WC run on LaCrP2O8 in P-3, Ge replacing P (Ge_P), site fraction 1/6 finished: net magnetic moment of the simulation cell (spin only) = 8 μB, largest atomic spin magnetic moment = 2.550 μB
PBEsol run on Ca2AgO6At in R3, neutral missing Ag atom (v_Ag), periodic cell with 40 atoms (remark: doubtful) finished: net magnetic moment of the simulation cell (spin only) = 0.313 μB, largest atomic spin magnetic moment = 0.045 μB
MEAM (force field) run on Mn-Fe-Ni compound MnFe3Ni in R3m, (11-20) slab, t_film = 4.8 Å finished: surface formation energy = 2.09 J m⁻²
HSE06 run on stannite Cu2ZnGeS4 in I-42m finished: calculated largest eigenvalue gap in the neighborhood of the Fermi level = 1.713 eV, calculated highest occupied to lowest unoccupied eigenvalue gap = 1.713 eV; vs expt.: band gap 2.25 eV (stannite, 300 K, direct)
r2SCAN run on SrLaCu2Sb2 (strontium lanthanum copper antimonide) in P-3m1, (11-20) slab, t_film = 4.4 Å finished: electronic DOS in a window of about ±0.2 eV centered on the Fermi energy = 0.649 states/eV per atom
BEEF-vdW run on Y-Rh-Au compound Y4Rh2Au in R-3m, (10-11) slab, t_film = 4.1 Å (remark: doubtful) finished: electronic DOS in a window of about ±0.2 eV centered on the Fermi energy = 1.071 states/eV per atom
PBEsol+DMFT run on MnNiSe2 in P-3m1, (10-10) surface, 9.4 Å film finished: calculated bandgap energy = 0.00 eV
PET-MAD-S 1.6 (machine-learned potential) run on Mg4CdTe5 (magnesium cadmium telluride) in R3m finished: lowest zone-centre optic mode frequency (negative when imaginary) = 22.89 cm^-1
r2SCAN run on Hg2Zn3S5 in Cm finished: volume per atom = 22.0 Å³ per atom
r2SCAN run on La-Hf-Rh compound LaHfRh2 in P4/mmm, (110) slab, t_film = 4.6 Å finished: WF = 3.22 eV
PBEsol+DMFT run on CrAu12In3 in P4/mmm, neutral In vacancy (site 1 of 2), 32-atom cell finished: largest persistent d-electron local moment in the paramagnet = 4.541 μB, max. d-shell μ_inst = 4.596 μB
HSEsol run on Nb-Au compound Nb5Au in Cmmm finished: volume per atom = 17.2 Å³ per atom